Simulation summary

Q: What does DFT-LDA give for SnTe in P63mc (remark: without LO-TO splitting)?
A: The highest phonon wavenumber at q = 0 (without LO–TO splitting) is 173 cm-1.